{"compound": "CuAgZr4", "space_group": "C2/m", "system": "+1.5% biaxial strain in the (010) plane", "method": "DFT (r2SCAN)", "lattice parameter a [Å]": 12.13, "b-axis length [Å]": 3.206, "lattice constant c [Å]": 6.626, "density [g cm⁻³]": 7.178, "average distance from each atom to its closest neighbor [Å]": 2.931, "shortest Cu–neighbor distance in the first coordination shell [Å]": 2.907}
{"compound": "Al4Ba", "space_group": "I4/mmm", "system": "+4.5% biaxial strain in the (001) plane", "method": "PET-MAD-S 1.6 (machine-learned potential)", "lowest Γ-point phonon frequency excluding acoustic modes (imaginary reported as negative) [cm⁻¹]": 92.06}
{"compound": "NiAl2", "space_group": "Immm", "system": "+1.2% shear strain between [010] and [001]", "method": "PET-MAD-S 1.6 (machine-learned potential)", "remark": "doubtful: it relaxed to a cell whose proportions differ from the given one's by over 8%", "strain energy [meV atom⁻¹]": 0.521, "shear stress [GPa]": 1.018}
{"compound": "Al2GaInO6", "space_group": "R3", "system": "-0.75% biaxial strain in the (0001) plane", "method": "DFT (PBEsol)", "electron effective mass m* [mₑ]": 0.30}
{"compound": "CaCsH3", "space_group": "Pm-3m", "system": "+2% biaxial strain in the (111) plane", "method": "r²SCAN+D4", "electron effective mass m* [mₑ]": 0.48}
{"compound": "MnSr2S4", "space_group": "I4/mmm", "system": "+1.2% biaxial strain in the (001) plane", "method": "DFT (PBEsol)", "computed energy band gap [eV]": 0.00}
{"compound": "Ga4Pt4YLa", "space_group": "P4mm", "system": "+2% biaxial strain in the (001) plane, other dimensions held", "method": "DFT (PBE)", "remark": "doubtful: it includes the strain energy of another functional's geometry", "strain energy [meV atom⁻¹]": -18.28}
{"compound": "TaNBr", "space_group": "Cmmm", "method": "MS2", "electronic density of states near the Fermi level (within about 0.2 eV) [states/eV per atom]": 0.425}
{"compound": "monoclinic WO3", "space_group": "P21/c", "system": "+1% uniaxial strain along [100]", "method": "DFT (PBE)", "largest O–ligand distance in the first coordination shell [Å]": 1.922, "mean ε_trans [%]": -0.314}
{"compound": "Ni2Ge", "space_group": "P63/mmc", "method": "revPBE", "electronic density of states near the Fermi level (within about 0.2 eV) [states/eV per atom]": 0.647}
{"compound": "Cd3MgS2Se2", "space_group": "P3m1", "method": "PBE0", "computed E_g^dir [eV]": 2.566}
{"compound": "AlGaP2", "space_group": "P2/m", "method": "PET-OMat-S (machine-learned potential)", "E_form [eV/atom]": -0.32}